First-principles data

| formula | symmetry | case | method | result |
|---|---|---|---|---|
| MgIr6 | R-3 | - | r²SCAN | mean interband contribution to Im ε between 800 and 2500 nm 90.0; mean absorption cross section per unit volume of a small sphere in water at wavelengths from 700 to 1350 nm 2.1 μm² per μm³; mean absorption cross section per unit volume of a small sphere in water at wavelengths from 400 to 700 nm 7.6 μm² per μm³ |
| gamma-TiAl | - | - | r²SCAN | mean interband contribution to Im ε between 800 and 2500 nm 27.9; mean absorption cross section per unit volume of a small sphere in water at wavelengths from 700 to 1350 nm 6.8 μm² per μm³; mean absorption cross section per unit volume of a small sphere in water at wavelengths from 400 to 700 nm 16.1 μm² per μm³ |
| Nb5Ga3 | No. 140 | - | r²SCAN | mean interband contribution to Im ε between 800 and 2500 nm 39.7; mean absorption cross section per unit volume of a small sphere in water at wavelengths from 700 to 1350 nm 4.4 μm² per μm³; mean absorption cross section per unit volume of a small sphere in water at wavelengths from 400 to 700 nm 11.5 μm² per μm³ |
| CaNi2Si | No. 194 | - | r²SCAN | mean interband contribution to Im ε between 800 and 2500 nm 9.9; mean absorption cross section per unit volume of a small sphere in water at wavelengths from 700 to 1350 nm 5.5 μm² per μm³; mean absorption cross section per unit volume of a small sphere in water at wavelengths from 400 to 700 nm 27.2 μm² per μm³ |
| GaAl2 | No. 139 | - | r²SCAN | mean interband contribution to Im ε between 800 and 2500 nm 64.0; mean absorption cross section per unit volume of a small sphere in water at wavelengths from 700 to 1350 nm 0.9 μm² per μm³; mean absorption cross section per unit volume of a small sphere in water at wavelengths from 400 to 700 nm 2.1 μm² per μm³ |
| YPd2Ge2 | No. 139 | - | r²SCAN | mean interband contribution to Im ε between 800 and 2500 nm 24.5; mean absorption cross section per unit volume of a small sphere in water at wavelengths from 700 to 1350 nm 6.6 μm² per μm³; mean absorption cross section per unit volume of a small sphere in water at wavelengths from 400 to 700 nm 23.8 μm² per μm³ |
| LiPtIn2 | No. 225 | - | r²SCAN | mean interband contribution to Im ε between 800 and 2500 nm 9.3; mean absorption cross section per unit volume of a small sphere in water at wavelengths from 700 to 1350 nm 7.8 μm² per μm³; mean absorption cross section per unit volume of a small sphere in water at wavelengths from 400 to 700 nm 17.7 μm² per μm³ |
| Pt3Al5Si | P3m1 | - | r²SCAN | mean interband contribution to Im ε between 800 and 2500 nm 36.3; mean absorption cross section per unit volume of a small sphere in water at wavelengths from 700 to 1350 nm 1.6 μm² per μm³; mean absorption cross section per unit volume of a small sphere in water at wavelengths from 400 to 700 nm 41.2 μm² per μm³ |
| Mo3NiB3 | No. 63 | - | r²SCAN | mean interband contribution to Im ε between 800 and 2500 nm 47.1; mean absorption cross section per unit volume of a small sphere in water at wavelengths from 700 to 1350 nm 3.8 μm² per μm³; mean absorption cross section per unit volume of a small sphere in water at wavelengths from 400 to 700 nm 11.7 μm² per μm³ |
| KCaRh4As4 | Cmmm | - | r²SCAN | mean interband contribution to Im ε between 800 and 2500 nm 19.7; mean absorption cross section per unit volume of a small sphere in water at wavelengths from 700 to 1350 nm 9.2 μm² per μm³; mean absorption cross section per unit volume of a small sphere in water at wavelengths from 400 to 700 nm 18.1 μm² per μm³ |
| BaAgO2 | No. 123 | - | r²SCAN | mean interband contribution to Im ε between 800 and 2500 nm 0.3; mean absorption cross section per unit volume of a small sphere in water at wavelengths from 700 to 1350 nm 14.9 μm² per μm³; mean absorption cross section per unit volume of a small sphere in water at wavelengths from 400 to 700 nm 26.0 μm² per μm³ |
| Li2PtSi | F-43m | - | r²SCAN | mean interband contribution to Im ε between 800 and 2500 nm 17.5; mean absorption cross section per unit volume of a small sphere in water at wavelengths from 700 to 1350 nm 1.5 μm² per μm³; mean absorption cross section per unit volume of a small sphere in water at wavelengths from 400 to 700 nm 50.2 μm² per μm³ |
| Cu3FeS8 | No. 148 | - | r²SCAN | mean interband contribution to Im ε between 800 and 2500 nm 10.9; mean absorption cross section per unit volume of a small sphere in water at wavelengths from 700 to 1350 nm 11.9 μm² per μm³; mean absorption cross section per unit volume of a small sphere in water at wavelengths from 400 to 700 nm 12.4 μm² per μm³ |
| CaMg2Rh | No. 63 | - | r²SCAN | mean interband contribution to Im ε between 800 and 2500 nm 35.9; mean absorption cross section per unit volume of a small sphere in water at wavelengths from 700 to 1350 nm 5.8 μm² per μm³; mean absorption cross section per unit volume of a small sphere in water at wavelengths from 400 to 700 nm 23.1 μm² per μm³ |
| MgIr7 | No. 225 | - | r²SCAN | mean interband contribution to Im ε between 800 and 2500 nm 78.2; mean absorption cross section per unit volume of a small sphere in water at wavelengths from 700 to 1350 nm 2.0 μm² per μm³; mean absorption cross section per unit volume of a small sphere in water at wavelengths from 400 to 700 nm 8.5 μm² per μm³ |
| CaScO2 | No. 141 | - | r²SCAN | mean interband contribution to Im ε between 800 and 2500 nm 3.6; mean absorption cross section per unit volume of a small sphere in water at wavelengths from 700 to 1350 nm 7.8 μm² per μm³; mean absorption cross section per unit volume of a small sphere in water at wavelengths from 400 to 700 nm 59.1 μm² per μm³ |
| YI | No. 166 | - | r2SCAN+rVV10 | mean interband contribution to Im ε between 800 and 2500 nm 3.1; mean absorption cross section per unit volume of a small sphere in water at wavelengths from 700 to 1350 nm 4.7 μm² per μm³; mean absorption cross section per unit volume of a small sphere in water at wavelengths from 400 to 700 nm 17.0 μm² per μm³ |
| KCaBe4As4 | No. 65 | - | r²SCAN | mean interband contribution to Im ε between 800 and 2500 nm 1.5; mean absorption cross section per unit volume of a small sphere in water at wavelengths from 700 to 1350 nm 21.6 μm² per μm³; mean absorption cross section per unit volume of a small sphere in water at wavelengths from 400 to 700 nm 2.5 μm² per μm³ |
| Ca2Pt2Cd | Immm | - | r²SCAN | mean interband contribution to Im ε between 800 and 2500 nm 16.6; mean absorption cross section per unit volume of a small sphere in water at wavelengths from 700 to 1350 nm 10.0 μm² per μm³; mean absorption cross section per unit volume of a small sphere in water at wavelengths from 400 to 700 nm 20.8 μm² per μm³ |
| Mg5Ga3 | No. 12 | - | r²SCAN | mean interband contribution to Im ε between 800 and 2500 nm 62.8; mean absorption cross section per unit volume of a small sphere in water at wavelengths from 700 to 1350 nm 2.4 μm² per μm³; mean absorption cross section per unit volume of a small sphere in water at wavelengths from 400 to 700 nm 8.9 μm² per μm³ |
| Ru2TiGe | No. 225 | wavelength: 633, thickness: 10 | GGA-PBE | mean interband contribution to Im ε between 800 and 2500 nm 9.7 |
| K5As4 | C2/m | - | r²SCAN | mean interband contribution to Im ε between 800 and 2500 nm 2.8; mean absorption cross section per unit volume of a small sphere in water at wavelengths from 700 to 1350 nm 3.4 μm² per μm³; mean absorption cross section per unit volume of a small sphere in water at wavelengths from 400 to 700 nm 6.2 μm² per μm³ |
| Ca6Ni2Si | P-3m1 | - | r²SCAN | mean interband contribution to Im ε between 800 and 2500 nm 19.1; mean absorption cross section per unit volume of a small sphere in water at wavelengths from 700 to 1350 nm 6.6 μm² per μm³; mean absorption cross section per unit volume of a small sphere in water at wavelengths from 400 to 700 nm 60.7 μm² per μm³ |
| NaNi2As2 | I4/mmm | - | r²SCAN | mean interband contribution to Im ε between 800 and 2500 nm 16.0; mean absorption cross section per unit volume of a small sphere in water at wavelengths from 700 to 1350 nm 8.5 μm² per μm³; mean absorption cross section per unit volume of a small sphere in water at wavelengths from 400 to 700 nm 27.4 μm² per μm³ |